Formula	Space group	System	Method	Remark	Result
Au2CuPbTe4	I-42m, no. 121	-	HSE06 hybrid DFT	-	lowest optical-branch frequency at the BZ center (negative for an imaginary mode) 36.39 cm-1
Al4CuNi2	R-3m, no. 166	-	MACE-MPA-0 (machine-learned potential)	-	average volume per atom 13.5 Å3/atom
O2S	Aea2, no. 41	+2% [010] uniaxial strain, lateral dimensions fixed	B1WC	-	computed band gap 4.46 eV
C2Br6Zn	P21/c	at 2 GPa	DFT-LDA	-	electron effective mass m* 0.65 mₑ
LaZrAgN	Cmcm	-1% biaxial strain in the (100) plane	r2SCAN meta-GGA	-	density of states N(E) averaged over approximately EF ± 0.2 eV 0.556 states/eV per atom; strain energy 2.820 meV per atom; half-trace of the in-plane stress tensor (compression negative) -2.123 GPa
CaO3Sb	C2/m, no. 12	-	HSE06 hybrid DFT	-	⟨dNN⟩ (Ca site, 5-fold coordination) 2.404 angstrom
AgAl3Ga3Sr	P4mm, no. 99	-1% (100) biaxial strain	HSE06 hybrid DFT	-	average volume per atom 20.4 Å3/atom
IrTeBr	C2/m	-	r2SCAN+D3(BJ)	-	directionally averaged hole effective mass (harmonic mean) 0.887 mₑ
ordered GaAs0.4Sb0.6	I-4m2, no. 119	uniaxially strained by +2.4% along [110]	GAM	-	average volume per atom 29.1 Å3/atom
brannerite-type ZnV2O6	C2/m	+1% uniaxial strain along [001]	HSE06 hybrid DFT	-	electron effective mass m* 1.62 mₑ
Pt4S	P-421c, no. 114	under an applied pressure of 5 GPa	MACE-MPA-0 (machine-learned potential)	-	average volume per atom 14.9 Å3/atom
WMo3S2Se6	P-6m2	-	HSE06+D3(BJ)	-	computed lowest direct bandgap 1.056 eV
ordered In0.25Ga0.25Al0.5Sb	P222, no. 16	-	r2SCAN meta-GGA	-	longest Al bond length in the first coordination shell 3.185 angstrom
C4OSn5	R-3m, no. 166	-	DFT (PBEsol)	-	lowest optical-branch frequency at the BZ center (negative for an imaginary mode) -64.96 cm-1
ordered Sn0.75Si0.25O2	C222, no. 21	-	r2SCAN meta-GGA	doubtful	directionally averaged hole effective mass (harmonic mean) 2.930 mₑ
Al6Zr	Fm-3m, no. 225	-	WC	doubtful	density of states N(E) averaged over approximately EF ± 0.2 eV 0.473 states/eV per atom
α-Cl6W	-	+4.5% shear, axes [1-100] and [11-20]	HSE06+D3	-	computed band gap 2.74 eV
ordered Hg0.4Mg0.6S0.8Se0.2	R3m, no. 160	+4.5% shear, axes [11-20] and [0001]	WC	-	computed band gap 0.67 eV
C2W	R-3m, no. 166	-	HSE06 hybrid DFT	-	bulk modulus 416 GPa
C2CdN2S2	C2/c, no. 15	same cell size and shape as CaC2N2S2	r2SCAN meta-GGA	doubtful	directionally averaged hole effective mass (harmonic mean) 1.297 mₑ
Cu3NbSeTe3	R3m, no. 160	-	HSE06 hybrid DFT	-	computed band gap 1.61 eV
Co4PdPt	Cm, no. 8	-	HSE06 hybrid DFT	-	computed band gap 0.00 eV
Nb2Ni	P4/nmm, no. 129	-	r2SCAN meta-GGA	-	average volume per atom 15.5 Å3/atom
F2MnS6	C2/m, no. 12	-	MS2	-	computed band gap 1.40 eV